Calculations on LuNiGe2 (Cmcm) with r²SCAN, for the best-conducting or the mean polarisation yield an energy ħω_pl of the lowest plasma resonance (highest-conductivity or mean polarisation) of 17.10 eV.
With r2SCAN, we obtain for La5Pb3C (P63/mcm) a calculated density of 7.85 g/cm^3 and a DOS at E_F of 0.748 per eV per atom.
With r2SCAN, we obtain for InBO3 (Pnnm) a hole effective mass in the heaviest direction of 4.49 m₀, a separation ΔE between the top valence band and the next lower band at the hole band edge of 0.36 eV, a minimum interband spacing to the next-higher band over near-edge electron states of 1.35 eV, a minimum VB1–VB2 splitting over states near the VBM of 0.14 eV, an abs(E_c↑ − E_c↓) of 0.00 eV and an energy separation between the VBM and the opposite-spin valence band edge of 0.00 eV.
With r2SCAN, we obtain for LaTc2P2 (I4/mmm) a calculated density of 7.38 g/cm^3, an E_hull (compound itself excluded from the hull) of 2 meV per atom, a cohesive energy of 5.67 eV per atom and a DOS at E_F of 0.46 per eV per atom.
With rev-vdW-DF2, we obtain for CdCN2 (R-3m) an E_f of 0.0 eV per atom.
With r²SCAN+U, we obtain for NiCoOF3 (Cm) a maximum atomic magnetic moment μ_max of 2.82 Bohr magnetons, a volume magnetization μ_0M of 0.00 T and an energy gain of the FM state over the most stable alternative spin configuration of -64 meV per magnetic atom.
With HSE06, we obtain for CsGeIBr2 (Amm2) a theoretical minimum direct band gap of 1.12 eV and a theoretical band gap with SOC of 1.06 eV.
Calculations on RbBr5 (P63/mmc) with r²SCAN+rVV10 yield a calculated density of 3.64 g/cm^3, an E_hull (compound itself excluded from the hull) of 75 meV per atom and a cohesive energy of 2.01 eV per atom.
Calculations on LiSrBi2Br (I4/mmm) with r²SCAN+rVV10 yield an atomic volume of 29 Å³/atom.
Calculations on CsLaW2O8 (P-3m1) with r²SCAN, of the electrons alone, at long wavelengths yield a RI of 1.634 and a n_max − n_min of 0.038.
Calculations on LiUO2(BO3) (P1) with PBEsol yield a magnetic moment of 0.0 μ_B/atom.
With r2SCAN, we obtain for cubic Laves phase SrPt2 a calculated density of 13.27 g/cm^3, an E_hull (compound itself excluded from the hull) of -74 meV per atom, a cohesive energy of 5.33 eV per atom and a DOS at E_F of 0.67 per eV per atom. Experiment gives it a density of 13.65 g/cm³ (Cu2Mg type (C15)).